| crystal | system | functional | remark | change in ionisation energy from the bare film (from the bulk band edge, mean of both faces) [eV] |
|---|---|---|---|---|
| freestanding Hf0.5Zr0.5O2 membrane with (011) faces and 8 cation layers, derived from the polar oIII polymorph (Pca2_1) | P ∥ c, alt. Hf/Zr planes, O swapped for NH on both sides, 1 per side per 37 Å² | one-shot HSE06 on r²SCAN+rVV10 orbitals and geometries | not checked against measurements; the bare film is only metastable; it may have no barrier to the lower form; sensitive to the arrangement of H; only metastable | -0.09 |
| freestanding HfO2 membrane with (100) faces and 6 cation layers, derived from the polar oIII polymorph (Pca2_1) | polar axis: c, adsorbed HCl: 2 per face, cell area: 25 Å² | HSE06 on r²SCAN+rVV10 geometries | not checked against measurements; the bare film is only metastable; sensitive to the arrangement of H | 0.78 |
| freestanding ZrO2 membrane with (100) faces and 6 cation layers, derived from the polar oIII polymorph (Pca2_1) | polar axis: c, adsorbed HF: 1 per face, cell area: 26 Å² | r²SCAN+rVV10 | not checked against measurements; the bare film is only metastable; sensitive to the arrangement of H | 0.21 |